Computed values

crystal  symmetry  case  theory  result
cubic BaSrHfZrO₆  F4̄3m  -  PBEsol  ρ 6.910 g cm⁻³; average nearest-neighbour interatomic distance 2.236 Å; lattice constant a 8.280 Å; mean distance between the zirconium site and the 6 closest atoms 2.080 Å
hexagonal AlB₂N₃  P6̄m2  at 2 GPa  PBE+D3(BJ)  average volume per atom 10 Å3/atom